First-principles data

r²SCAN predicts that the Mg-La-Pt-Sn compound MgLa2Pt3Sn4 [P-4m2] has an a-axis length of 4.511 Å and a cell parameter along the c axis of 11.42 Å.
r²SCAN predicts that Ne_i^{0} in BaO6OsTe [P312] (27 atoms per supercell) has a maximum host-atom displacement of 0.144 Å.
PBEsol gives Hg2SiS4 [I-42m] a lowest Γ-point phonon frequency excluding acoustic modes (imaginary reported as negative) of 32.41 cm^-1, an average high-frequency dielectric constant of 7.261 and a n_avg (long-wavelength limit, mean over directions) of 2.695.
LDA predicts that a neutral Sb-on-Ir antisite in LaIrSbO [P4/nmm] (32-atom cell) has an average DOS within approximately ±0.4 eV of the Fermi level of 0.312 states/eV per atom.
r²SCAN predicts that a (001) slab of nickel titanium oxide NiTi2O5 [Cmcm] (14.8 Å thick) has a highest spin magnetic moment among all atomic sites of 1.653 Bohr magnetons.
MACE-MPA-0 (machine-learned potential) gives N4PbSi3Ti8 [R-3m] a single-crystal elastic constant C44 of 64.13 GPa, a highest zone-center phonon frequency of the computed cell of 562.5 cm^-1, a VRH Poisson's ratio of 0.302, a longitudinal sound velocity vl (polycrystalline) of 6.893 km/s, an isotropic aggregate VS of 3.674 km/s and a Debye temperature from elastic constants of 516.3 K.
SCAN+rVV10 predicts that Bi_Pb in AgBr4ClPb2 [C2/m] (on 1 of 6 sublattice sites) has a net magnetic moment of the simulation cell (spin only) of 1 Bohr magnetons and a highest spin magnetic moment among all atomic sites of 0.430 Bohr magnetons.
r²SCAN gives the (100) surface of Mn2CrGeN [I4/mcm] (10.3 Å film) (remark: doubtful) a surface energy γ of 1.1 J m⁻².